unsupported 6-cation-layer (001) slab cleaved from ferroelectric o-Hf0.5Zr0.5O2 (Pca21), polar axis c, Hf and Zr in alternate planes, with 1 HF taken up on each face per 26 Å² cell, faces named by its polarization as cut by PBEsol on r2SCAN+rVV10 geometries (remark: not checked against measurements; the film left that phase as it relaxed, and what it became depends on the search) -> surface excess energy per unit area relative to the parent crystal and gaseous HF at 0 K, averaged over both sides 0.360 J/m², relative energy ΔE taking the bulk m-phase (P21/c) and isolated HF at 0 K as zero 154.9 meV per cation